Simulation summary

According to mBEEF, the (100) surface of V5Au (Cmmm) (4.4 Å film) has a work function Φ of 4.5 eV.
At the r²SCAN level, a substitutional platinum impurity at the cobalt site in Fe5CoSi2 (P-4m2, #115) (site fraction 1/4) shows a lattice parameter a of 4.015 Å, a c lattice constant of 5.577 Å, a mean dopant–neighbour distance over the 8 closest atoms of 2.526 Å and a change in average atomic volume of 2.133 %.
At the GGA-PBEsol level, YNi2Zn4(001) (P42/mnm, #136) (d_slab = 6.0 Å) shows a specific surface energy of 1.6 J/m2.
At the HISS level, a substitutional arsenic impurity at the nitrogen site (site 2 of 2) in In3NP2 (Cm, #8) (site fraction 1/6) shows a calculated widest band gap in the vicinity of the Fermi level of 0.711 eV and a calculated highest occupied to lowest unoccupied eigenvalue gap of 0.711 eV.
At the MACE-MPA-0 (machine-learned potential) level, Re2WNi12 (I4/m, #87) shows an elastic-constant Debye temperature T_D of 454.5 K.
According to HSE06+D3(BJ), a substitutional bromine impurity at the sulfur site (site 4 of 4) in W2VReS8 (Pmm2, #25) (site fraction 1/16) (remark: doubtful: it includes the strain energy of another functional's geometry) has a substitution energy E_sub of 1.6 eV.
According to r²SCAN, a neutral scandium antisite on the chromium site in RbScCr2O8 (C2/m, #12) (supercell of 36 atoms) has an avg. 1NN radial relaxation around the defect (+ outward, − inward) of 0.001 Å and a displacement d_max of the most displaced host atom of 1.030 Å.
At the r²SCAN level, N substituting for C (site 2 of 3) in HfTi3Mo4C8 (P-1) (1 in 24) shows a density of states within about 0.4 eV of the Fermi energy of 0.294 states/eV per atom.
According to PBEsol+DMFT, a sheet of NiCuS4 (C2/c, #15) (2-layer-thick film) has a max. long-lived d moment (PM state) of 0.338 μ_B, a largest unscreened (instantaneous) d-shell local moment of 1.107 μ_B and a quasiparticle mass renormalization of 1.430.
According to GGA-PBEsol, ordered Mg0.4Cd0.4Hg0.2Te (Imm2, #44) has an enthalpy of formation of -0.5 eV atom⁻¹.
According to r²SCAN, a substitutional hafnium impurity at the tantalum site in half-Heusler TaCoSn (F-43m, #216) (site fraction 1/8) (remark: doubtful: the moment doesn't fit the electron count, so bands are partly filled on this k-mesh) has a total spin magnetic moment of the cell of 0.629 μ_B and a maximum local spin moment of 0.091 μ_B.
At the rVV10 level, a neutral hafnium-site vacancy (site 4 of 4) in ordered HfS0.25Se0.25Te1.5 (Pm, #6) (supercell of 24 atoms) shows a density of states within about 0.4 eV of the Fermi energy of 0.353 states/eV per atom.
According to GGA-PBEsol, a neutral N interstitial in Mg4Ga2N (I41/amd) (28-atom cell) has a density of states within about 0.4 eV of the Fermi energy of 0.203 states/eV per atom.
At the BEEF-vdW level, MoMn2Ga (Fm-3m, #225) (remark: doubtful) shows a net spin moment of 1.2 μB/atom.
At the HSEsol level, LiGaPb2O6(10-10) (P-31m, #162) (d_slab = 14.0 Å) shows a calculated minimum direct energy gap of 1.267 eV.
At the GGA-PBEsol level, MgIrAgIn (F-43m) shows a bulk modulus K of 131 GPa.
At the GGA-PBEsol level, TlCoBiCl6(11-20) (P312, #149) (d_slab = 6.7 Å) shows a maximum local spin moment of 2.360 μ_B.
According to vdW-DF-cx, a neutral cadmium-site vacancy (site 5 of 6) in Cd6HgTe7 (R3m, #160) (vs. pure elements, 42 atoms/cell) (remark: doubtful: it includes the strain energy of another functional's geometry) has a defect formation enthalpy ΔH_f of 2.4 eV.
At the HSE level, Mg4MnCd3S4Te4 (Cm, #8) shows a maximum local spin moment of 4.512 μ_B and a mixing enthalpy with respect to Pmc21 MgCdSTe and Pmc21 MgMnSTe of -0.447 meV per atom.
According to optB86b-vdW, MnSn(10-11) (P6/mmm, #191) (d_slab = 10.6 Å) (remark: doubtful: it includes the strain energy of another functional's geometry) has a specific surface energy of 1.7 J/m2.
At the HSE level, a substitutional gold impurity at the magnesium site in ordered Mg0.25Zn0.75S0.25Se0.75 (Cm, #8) (site fraction 1/4) shows a calculated widest band gap in the vicinity of the Fermi level of 1.757 eV, a calculated highest occupied to lowest unoccupied eigenvalue gap of 0.000 eV, a total spin magnetic moment of the cell of 1 μ_B and a maximum local spin moment of 0.230 μ_B.
According to HSE, a substitutional silver impurity at the vanadium site in VPd3 (Pm-3m, #221) (site fraction 1/8) (remark: doubtful) has a total spin magnetic moment of the cell of 12.99 μ_B.
At the HISS level, CrFe5Ni6 (C2/m, #12) shows a calculated electronic band gap of 0.0 eV.
According to GGA-PBEsol, ZrPd2Ag (P4/mmm, #123) has a lowest zone-center optical phonon frequency (negative if imaginary) of 117.1 cm^-1.
At the HSE level, a (001) film of Sc3BiTe2 (thickness t ≈ 12 Å (ordered-cell indices), Se substitution at the outermost Te sites) shows a density of states within about 0.2 eV of the Fermi energy of 0.665 states/eV per atom.
At the r²SCAN level, neutral fluorine in an interstitial position in infinite-layer CaCuO2 (supercell of 32 atoms) shows a density of states within about 0.4 eV of the Fermi energy of 0.208 states/eV per atom.
At the r²SCAN+D3(BJ)+SOC level, SrCaAuAl (Amm2, #38) (remark: doubtful: it includes the strain energy of another functional's geometry) shows an enthalpy of formation of -0.5 eV atom⁻¹.
At the GGA-PBEsol level, a substitutional cadmium impurity at the copper site in YCuF6 (R-3, #148) (site fraction 1/4) shows a substitution energy E_sub of -0.2 eV.
According to HSE, a neutral Se vacancy (next to 1 Cd and 3 Zn) in CdZn3S2Se2 (R3m) (32-atom cell) has a calculated widest band gap in the vicinity of the Fermi level of 1.831 eV and a calculated highest occupied to lowest unoccupied eigenvalue gap of 1.831 eV.
At the r²SCAN level, a neutral In vacancy in InGa3AsSb3 (Cm) (32-atom cell, from the pure elements) shows a defect formation enthalpy ΔH_f of 0.6 eV.
At the GGA-PBEsol level, a (11-20) film of LiZrSe2 (around 11 Å in thickness) shows a work function Φ of 4.2 eV.
At the r²SCAN level, a neutral zinc-site vacancy (site 1 of 5) in Ca2NiZn7 (P-4m2, #115) (supercell of 30 atoms) shows a density of states within about 0.4 eV of the Fermi energy of 0.426 states/eV per atom.